Simulation summary

RhIn6 (space group P4/mmm, no. 123), neutral indium antisite on the rhodium site, Rh-rich limit, 28-atom supercell / DFT-PBEsol / formation enthalpy: 1.67 eV
epsilon-titanium monoxide, cerium-on-titanium substitution (6-fold site), 11.1% Ce doping / MGGAC (remark: doubtful: the average over energy may be far from the value at the Fermi level itself, and can even change the other way) / density of states within about 0.4 eV of the Fermi energy: 0.337 states/eV per atom